compound; space group; case; method; remark; substitution energy E_sub [eV]
Sc2GeTe; No. 160; point defect Sb_Te, site fraction 1/7; vdW-DF3-opt1; doubtful: it includes the strain energy of another functional's geometry; 1.0
ZnTe; No. 181; point defect Fe_Zn, site fraction 1/12; SevenNet-0 (machine-learned potential); -; 1.3
Nb4NiAs; No. 124; point defect Ta_Nb, site fraction 1/16; HSE06 hybrid DFT; -; 0.0
Ta2Co; No. 140; point defect Bi_Ta, site fraction 1/16; SevenNet-0 (machine-learned potential); -; 1.7